{"compound": "pristine monoclinic HfO2(001)", "system": "surface Hf atom (bonded to 4 O, and to 2 O of the adsorbate; 0.8 Å below the adsorbate-free surface's top heavy atom) beside reacted H2O2 (split into HO2 (on Hf) and H (on O)), adsorption density 0.95 nm⁻²", "method": "r2SCAN+rVV10", "remark": "the surface is metastable, as it has a lower form; other products may be lower", "d_min(Hf–O) [Å]": 1.94, "longest Hf–O bond [Å]": 2.19, "d_min(Hf_surf–O_ads) [Å]": 2.09, "longest Hf–O bond length to the adsorbate [Å]": 2.23}